bare W(110), W atom (in C5O5W; bonded to 5 C, and to 3 W of the surface) of the adsorbed product of the step W(CO)6 → W(CO)5* + CO*, coverage 0.88 per nm² by PBEsol ΔSCF on r²SCAN+rVV10 geometries (remark: its lab check passed, but had no case like this; the product may have lower forms; less sure for a transition metal in a compound) → binding energy of the W 4f7/2 photoemission line (zero at the Fermi level, calibrated using one measured line) 31.03 eV, ΔEB(W 4f7/2) relative to the substrate line -0.36 eV